| compound | case | functional | remark | Zn 1s binding energy shift in the initial-state approximation, relative to the Zn mean in the pristine film [eV] | initial-state contribution to the Zn 1s binding energy shift, referenced to the same atom with no defect present [eV] |
|---|---|---|---|---|---|
| amorphous InGaZnO4 | Zn atom (bonded to 5 O; 3.39 Å from the defect) at interstitial H (charge -1; as H on metal; nearest metals In at 1.9 Å, Ga at 2.0 Å, Zn at 2.6 Å, Ga at 3.1 Å and Zn at 3.4 Å) | DFT-r2SCAN | not checked against measurements; a learned potential made the glass; usually not the lowest form at this charge; without the cell's charged background, about 0.2 eV higher per unit of positive charge; with the core hole its sign may differ | -0.11 | 0.12 |